Calculated properties

With SevenNet-0 (machine-learned potential), we obtain for InPt2Lu2 [P4/mbm] an isotropic shear modulus μ (Hill approximation) of 27.03 GPa, a VRH-averaged elastic modulus E of 74.76 GPa, a single-crystal elastic constant C11 of 136.5 GPa, a single-crystal elastic constant C12 of 96.29 GPa, a single-crystal elastic constant C13 of 92.16 GPa and a single-crystal elastic constant C33 of 126.1 GPa.
Calculations on Sc4CoCu3 [Pmm2] with MACE-MPA-0 (machine-learned potential) yield an isotropic shear modulus μ (Hill approximation) of 23.04 GPa, a VRH-averaged elastic modulus E of 62.76 GPa, a polycrystalline Poisson's ratio ν (Hill average) of 0.362, a longitudinal wave speed cL in a polycrystal of 4.566 km s⁻¹, a transverse wave speed cT in a polycrystalline solid of 2.124 km s⁻¹ and a Debye temperature from elastic wave velocities of 274.6 K.
Calculations on ZnNiPd6 [P4/mmm] with MACE-MPA-0 (machine-learned potential) yield an isotropic shear modulus μ (Hill approximation) of 51.84 GPa, a VRH-averaged elastic modulus E of 139.6 GPa, a single-crystal elastic constant C11 of 189.2 GPa, a single-crystal elastic constant C12 of 131.8 GPa, a single-crystal elastic constant C13 of 134.0 GPa and a single-crystal elastic constant C33 of 184.1 GPa.
Calculations on Sn3Br8 [P21/c] with r2SCAN+rVV10 yield an isotropic shear modulus μ (Hill approximation) of 8.69 GPa, a VRH-averaged elastic modulus E of 22.44 GPa and a polycrystalline Poisson's ratio ν (Hill average) of 0.291.
With PET-MAD-S 1.6 (machine-learned potential), we obtain for Lu3C2 [P-3m1] an isotropic shear modulus μ (Hill approximation) of 44.92 GPa, a VRH-averaged elastic modulus E of 111.2 GPa, a single-crystal elastic constant C11 of 169.7 GPa, a single-crystal elastic constant C12 of 40.85 GPa, a single-crystal elastic constant C13 of 47.65 GPa and a single-crystal elastic constant C33 of 73.10 GPa.
With PET-OMat-S (machine-learned potential), we obtain for Ir6AgRh [P4/mmm] an isotropic shear modulus μ (Hill approximation) of 136.2 GPa, a VRH-averaged elastic modulus E of 352.6 GPa, a single-crystal elastic constant C11 of 435.6 GPa, a single-crystal elastic constant C12 of 215.9 GPa, a single-crystal elastic constant C13 of 212.0 GPa and a single-crystal elastic constant C33 of 425.8 GPa.
With PET-OMat-S (machine-learned potential), we obtain for Co4YNaO8 [F-43m] an isotropic shear modulus μ (Hill approximation) of 28.83 GPa, a VRH-averaged elastic modulus E of 81.55 GPa, a single-crystal elastic constant C11 of 173.1 GPa, a single-crystal elastic constant C12 of 151.9 GPa, a single-crystal elastic constant C44 of 54.75 GPa and a polycrystalline Poisson's ratio ν (Hill average) of 0.414.
Calculations on Ni3Pd3Co4 [P3m1] with SevenNet-l3i5 (machine-learned potential) yield an isotropic shear modulus μ (Hill approximation) of 62.58 GPa, a VRH-averaged elastic modulus E of 169.6 GPa, a single-crystal elastic constant C11 of 294.5 GPa, a single-crystal elastic constant C12 of 166.2 GPa, a single-crystal elastic constant C13 of 118.9 GPa and a single-crystal elastic constant C33 of 361.2 GPa.
With PBEsol, we obtain for AuLiSr2P2 [Pmm2] an isotropic shear modulus μ (Hill approximation) of 35.33 GPa, a VRH-averaged elastic modulus E of 87.93 GPa, a polycrystalline Poisson's ratio ν (Hill average) of 0.244, a longitudinal wave speed cL in a polycrystal of 4.356 km s⁻¹, a transverse wave speed cT in a polycrystalline solid of 2.533 km s⁻¹ and a Debye temperature from elastic wave velocities of 297.8 K.
Calculations on ZnY3Mg3Si2 [P-62m] with PET-MAD-S 1.6 (machine-learned potential) yield an isotropic shear modulus μ (Hill approximation) of 48.39 GPa, a VRH-averaged elastic modulus E of 116.3 GPa, a single-crystal elastic constant C11 of 119.8 GPa, a single-crystal elastic constant C12 of 24.43 GPa, a single-crystal elastic constant C13 of 47.08 GPa and a single-crystal elastic constant C33 of 108.1 GPa.
With MACE-MPA-0 (machine-learned potential), we obtain for Co3Cu5 [P4/mmm] an isotropic shear modulus μ (Hill approximation) of 61.00 GPa, a VRH-averaged elastic modulus E of 161.1 GPa, a single-crystal elastic constant C11 of 267.9 GPa, a single-crystal elastic constant C12 of 75.38 GPa, a single-crystal elastic constant C13 of 121.3 GPa and a single-crystal elastic constant C33 of 181.2 GPa.
With r2SCAN, we obtain for BiNa2Rb [Pmmn] an isotropic shear modulus μ (Hill approximation) of 6.79 GPa, a VRH-averaged elastic modulus E of 17.01 GPa, a polycrystalline Poisson's ratio ν (Hill average) of 0.252, a longitudinal wave speed cL in a polycrystal of 2.365 km s⁻¹ and a transverse wave speed cT in a polycrystalline solid of 1.362 km s⁻¹.
With SevenNet-l3i5 (machine-learned potential), we obtain for ZnNi3Hf4 [P4/mmm] an isotropic shear modulus μ (Hill approximation) of 28.04 GPa, a VRH-averaged elastic modulus E of 78.90 GPa, a single-crystal elastic constant C11 of 178.2 GPa, a single-crystal elastic constant C12 of 118.1 GPa, a single-crystal elastic constant C13 of 126.9 GPa and a single-crystal elastic constant C33 of 170.7 GPa.
With PET-MAD-S 1.6 (machine-learned potential), we obtain for PbNb2 [I4/mmm] an isotropic shear modulus μ (Hill approximation) of 58.94 GPa, a VRH-averaged elastic modulus E of 153.5 GPa, a single-crystal elastic constant C11 of 203.6 GPa, a single-crystal elastic constant C12 of 113.5 GPa, a single-crystal elastic constant C13 of 83.76 GPa and a single-crystal elastic constant C33 of 199.5 GPa.
Calculations on NpPSe [P4/nmm] with PET-OMat-S (machine-learned potential) yield an isotropic shear modulus μ (Hill approximation) of 41.19 GPa, a VRH-averaged elastic modulus E of 104.0 GPa, a single-crystal elastic constant C11 of 142.6 GPa, a single-crystal elastic constant C12 of 60.91 GPa, a single-crystal elastic constant C13 of 51.92 GPa and a single-crystal elastic constant C33 of 77.71 GPa.
With GFN1-xTB (tight binding), we obtain for W4PdGaS8 [F-43m] an isotropic shear modulus μ (Hill approximation) of 12.94 GPa, a VRH-averaged elastic modulus E of 37.40 GPa, a single-crystal elastic constant C11 of 127.5 GPa, a single-crystal elastic constant C12 of 106.7 GPa, a single-crystal elastic constant C44 of 14.99 GPa and a polycrystalline Poisson's ratio ν (Hill average) of 0.445.
Calculations on CdK2GeSe3S [P2] with PET-OMat-S (machine-learned potential) yield an isotropic shear modulus μ (Hill approximation) of 10.09 GPa, a VRH-averaged elastic modulus E of 25.93 GPa, an ω_max(Γ) of the simulation cell of 346.2 cm^-1, an energy relative to the ordered Cm structure of 0.725 meV atom⁻¹, a polycrystalline Poisson's ratio ν (Hill average) of 0.285 and a longitudinal wave speed cL in a polycrystal of 2.933 km s⁻¹.
Calculations on CaSrNI [P63mc] with r2SCAN yield an isotropic shear modulus μ (Hill approximation) of 31.02 GPa, a VRH-averaged elastic modulus E of 77.19 GPa, a relative energy E_rel (reference: R-3m structure) of -1.41 meV atom⁻¹, a polycrystalline Poisson's ratio ν (Hill average) of 0.244 and a longitudinal wave speed cL in a polycrystal of 4.528 km s⁻¹.
With MACE-MPA-0 (machine-learned potential), we obtain for CuLaPO [R-3m] an isotropic shear modulus μ (Hill approximation) of 47.40 GPa, a VRH-averaged elastic modulus E of 124.8 GPa, a single-crystal elastic constant C11 of 174.1 GPa, a single-crystal elastic constant C12 of 85.92 GPa, a single-crystal elastic constant C13 of 74.90 GPa and a single-crystal elastic constant C33 of 200.8 GPa.
Calculations on PtHf3S7Se [P3m1] with MACE-MPA-0+D3(BJ) (machine-learned potential) yield an isotropic shear modulus μ (Hill approximation) of 24.41 GPa, a VRH-averaged elastic modulus E of 61.22 GPa, a single-crystal elastic constant C11 of 150.2 GPa, a single-crystal elastic constant C12 of 35.87 GPa, a single-crystal elastic constant C13 of 12.69 GPa and a single-crystal elastic constant C33 of 37.65 GPa.
With PBEsol+D3, we obtain for Rb3Cl2Br [P-3m1] an isotropic shear modulus μ (Hill approximation) of 7.30 GPa, a VRH-averaged elastic modulus E of 18.81 GPa, a single-crystal elastic constant C11 of 24.23 GPa, a single-crystal elastic constant C12 of 8.39 GPa and a single-crystal elastic constant C13 of 12.06 GPa.
Calculations on CoPtNi2Cu4 [I4mm] with PET-OMat-S (machine-learned potential) yield an isotropic shear modulus μ (Hill approximation) of 61.48 GPa, a VRH-averaged elastic modulus E of 165.1 GPa, a single-crystal elastic constant C11 of 221.9 GPa, a single-crystal elastic constant C12 of 155.9 GPa, a single-crystal elastic constant C13 of 151.9 GPa and a single-crystal elastic constant C33 of 210.1 GPa.
With PET-OMat-S (machine-learned potential), we obtain for Ce2S2Te [P-3m1] (on the lattice of Lu2S2Te) an isotropic shear modulus μ (Hill approximation) of 26.67 GPa, a VRH-averaged elastic modulus E of 70.89 GPa, a single-crystal elastic constant C11 of 94.10 GPa, a single-crystal elastic constant C12 of 61.84 GPa, a single-crystal elastic constant C13 of 51.80 GPa and a single-crystal elastic constant C33 of 102.3 GPa.
With MACE-MPA-0 (machine-learned potential), we obtain for CoMn [Pnma] an isotropic shear modulus μ (Hill approximation) of 84.55 GPa, a VRH-averaged elastic modulus E of 209.4 GPa, a polycrystalline Poisson's ratio ν (Hill average) of 0.238, a longitudinal wave speed cL in a polycrystal of 5.251 km s⁻¹, a transverse wave speed cT in a polycrystalline solid of 3.078 km s⁻¹ and a Debye temperature from elastic wave velocities of 462.6 K.